DFT results

thermal Mo ALD on Mo(110) with Mo((CH3)3CN)2Cl2 as the precursor and then (CH3)2NNH2 as the co-reactant, doses: 10 Pa for 2 s then 100 Pa for 10 s, with 5 s purges
functional: a mean-field microkinetic model on optB88-vdW//rev-vdW-DF2 (worse than guessing on published processes)
remark: this model missed its lab check; the model has no sink for the precursor's carbon, so any that stays limits growth; no growth of Mo, with solid C favoured; that may be false, as this functional puts deposition too far uphill
net per-cycle Mo growth at 100 °C: 0.00 atoms/nm²
net per-cycle Mo growth at 200 °C: 0.00 atoms/nm²
net per-cycle Mo growth at 300 °C: 0.00 atoms/nm²
net per-cycle Mo growth at 400 °C: 0.00 atoms/nm²